DFT results

DD-PBE0 on HSE06 geometries gives the Ga–vacancy complex (Ga_Al–V_N) in wurtzite AlN (charge +2, spin 1/2, about Cs symmetry, nucleus: Al with 4 N at 1.88 to 1.89 Å, 3.13 Å from the atom with the most spin) (remark: the isotropic part lacks core polarization) an isotropic ²⁷Al HFCC of 10.9 MHz and a b(²⁷Al) = (A∥ − A_iso)/2 of 0.41 MHz.
DD-PBE0 on HSE06 geometries predicts that the Mg–Si complex (Mg_Al–Si_Al) in alpha-Al2O3 (charge +1, spin 1/2, about C1 symmetry, nucleus: Al with 6 O at 1.83 to 1.98 Å, 1.87 Å from the atom with the most spin) (remark: the isotropic part lacks core polarization) has an isotropic ²⁷Al HFCC of -24.7 MHz and a b(²⁷Al) = (A∥ − A_iso)/2 of 1.06 MHz.